A surface Si atom (bonded to 3 Si, and to C of the adsorbate; 1.4 Å below the adsorbate-free surface's top heavy atom) beside reacted AlEt3 (split into C4H10AlF (with F from the slab, on F) and C2H5 (on Si)) on dimerized Si(100) (2×1) with a monolayer of F, one on each dimer atom (0.85 nm⁻² coverage) was studied in r2SCAN ΔSCF on r2SCAN+rVV10 geometries (remark: its lab check passed, but had no case like this; other products may be lower), where its binding energy Eb of the silicon 2p3/2 level with respect to the vacuum level of the surface without adsorbates (calibrated to one measured line) equals 105.61 eV, its XPS chemical shift of Si 2p3/2 from the substrate component equals 0.06 eV, its initial-state component of the Si 2p3/2 binding energy shift with respect to the substrate line equals -0.19 eV and its final-state relaxation term in BE(Si 2p3/2) − BE(substrate Si 2p3/2) equals 0.25 eV.
A surface Si atom (bonded to 3 O and F, and to O of the adsorbate; 1.3 Å below the adsorbate-free surface's top heavy atom) beside intact adsorbed AlMe2(OiPr) on α-cristobalite-type SiO2(101) with a surface fluorine concentration of 4.9 × 10¹⁸ atoms m⁻² (0.61 nm⁻² coverage) was studied in HSE06 ΔSCF on r2SCAN+rVV10 geometries (remark: its lab check passed, but had no case like this), where its binding energy Eb of the silicon 2p3/2 level with respect to the vacuum level of the surface without adsorbates (calibrated to one measured line) equals 109.99 eV and its XPS chemical shift of Si 2p3/2 from the substrate component equals 0.15 eV.
A Si atom (bonded to O and 3 C) of intact adsorbed SiMe3(OH) on hydroxylated monoclinic HfO2(-111), with 2.3 terminal OH and 2.3 bridging OH per nm² (coverage 0.76 per nm²) was studied in PBEsol ΔSCF on r2SCAN+rVV10 geometries (remark: its lab check passed, but had no case like this), where its binding energy Eb of the silicon 2p3/2 level with respect to the vacuum level of the surface without adsorbates (calibrated to one measured line) equals 106.13 eV.
Within HSE06 ΔSCF on r2SCAN+rVV10 geometries, a Si atom (in SiH3; bonded to 3 H, and to O of the surface) of reacted Si2H6 (split into SiH3 (on O) and SiH3 (on La)) on clean (0001) surface of hexagonal La2O3 (0.83 nm⁻² coverage) (remark: its lab check passed, but had no case like this; other products may be lower; a little less sure, as it converged slowly) is found to have a binding energy Eb of the silicon 2p3/2 level with respect to the vacuum level of the surface without adsorbates (calibrated to one measured line) of 105.91 eV.
Within HSE06 ΔSCF on r2SCAN+rVV10 geometries, a surface Si atom (bonded to 3 N, and to F of the adsorbate; 0.2 Å below the adsorbate-free surface's top heavy atom; one of 2 alike) beside reacted CHF3 (split into CHF (on N) and 2 × F (on Si)) on bare β-Si3N4 (0001) surface (0.67 nm⁻² coverage) (remark: its lab check passed, but had no case like this; the surface is metastable, as it has a lower form; other products may be lower) is found to have a binding energy Eb of the silicon 2p3/2 level with respect to the vacuum level of the surface without adsorbates (calibrated to one measured line) of 106.82 eV and a XPS chemical shift of Si 2p3/2 from the substrate component of 0.01 eV.
A Si atom (in C6H18N3Si; bonded to 3 N, and to 2 Pd of the surface) of reacted SiH(NMe2)3 (split into C6H18N3Si (on Pd) and H (on Pd)) on clean Pd(111) (0.95 nm⁻² coverage) was studied in r2SCAN ΔSCF on r2SCAN+rVV10 geometries (remark: its lab check passed, but had no case like this; other products may be lower), where its Si 2p3/2 binding energy (referenced to the Fermi level, calibrated to one measured line) equals 100.85 eV.
A surface Si atom (bonded to 2 Si and 4 Ti, and to Ti of the adsorbate; 0.1 Å below the adsorbate-free surface's top heavy atom) beside reacted Ti(NEtMe)4 (split into C9H24N3Ti (on Si and Ti) and C3H8N (on Ti)) on bare C54-phase TiSi2(001) (0.64 nm⁻² coverage) was studied in r2SCAN ΔSCF on r2SCAN+rVV10 geometries (remark: its lab check passed, but had no case like this; the thin slab distorts; the surface is metastable, as it has a lower form; other products may be lower), where its Si 2p3/2 binding energy (referenced to the Fermi level, calibrated to one measured line) equals 98.93 eV, its XPS chemical shift of Si 2p3/2 from the substrate component equals -0.04 eV, its initial-state component of the Si 2p3/2 binding energy shift with respect to the substrate line equals 0.04 eV and its final-state relaxation term in BE(Si 2p3/2) − BE(substrate Si 2p3/2) equals -0.08 eV.
Within PBEsol ΔSCF on r2SCAN+rVV10 geometries, a surface Si atom (bonded to 3 Co and 3 Si, and to Cl of the adsorbate; 0.1 Å below the adsorbate-free surface's top heavy atom; one of 2 alike) beside reacted NbCl5 (split into Cl3Nb (on Co and Si) and 2 × Cl (on Si)) on clean CoSi2(111) surface with Si–Co–Si trilayer termination (0.91 nm⁻² coverage) (remark: its lab check passed, but had no case like this; other products may be lower) is found to have a Si 2p3/2 binding energy (referenced to the Fermi level, calibrated to one measured line) of 99.87 eV and a XPS chemical shift of Si 2p3/2 from the substrate component of 0.30 eV.